Q: What does PBEsol give for the TlF3 (100) surface in Pnma (film 8.8 angstroms in thickness)?
A: The calculated E_g is 1.22 eV.

Q: What does r2SCAN give for Ba substituting for La in LaPd4Al in Cmmm (1 in 6)?
A: The substitution energy is 1.21 eV.

Task: estimate the GAM result for the TaNi4P2 (001) surface in P42/mnm (film 8.7 angstroms in thickness).
Answer: electron work function 4.55 eV

Task: estimate the r2SCAN+SOC result for the TiW2 (100) surface in I4/mmm (film 11.0 angstroms in thickness).
Answer: electron work function 3.93 eV

Q: What does sX-LDA give for CoIrSb2P2 in Pc?
A: The calculated E_g is 0.19 eV.

Q: What does r2SCAN+rVV10 give for the ZnHfN2 (11-20) surface in P3m1 (film 8.1 angstroms in thickness)?
A: The calculated E_g is 2.39 eV.

Q: What does r2SCAN give for Ca2Cd2P3 in C2/m?
A: The formation enthalpy is -0.84 eV per atom.

Task: estimate the LDA result for RbBiF6 in R-3 (remark: doubtful: it includes the strain energy of another functional's geometry).
Answer: formation enthalpy -2.40 eV per atom

Q: What does PBEsol give for the BeZnS2 (010) surface in Cm (film 7.2 angstroms in thickness)?
A: The γ_surf is 0.58 J m⁻².

Q: What does MACE-MPA-0 (machine-learned potential) give for YWO4 in Cmmm (remark: without LO-TO splitting)?
A: The top zone-centre optical mode is 772 cm^-1.

Q: What does r2SCAN give for CdHg3ZnS5 in Cm?
A: The lattice parameter along the a axis is 7.090 Å, the unit-cell edge length b is 4.094 Å and the c-axis length is 17.08 Å.

Task: estimate the r2SCAN result for the VW2Si6 (110) surface in I4/mmm (film 4.5 angstroms in thickness).
Answer: average DOS within approximately ±0.2 eV of the Fermi level 0.735 states/eV per atom